First-principles data

LaScAl4 (space group Pmma), 2/2 superlattice; r²SCAN; mean interatomic distance between scandium and its 16 nearest neighbouring atoms: 3.260 Å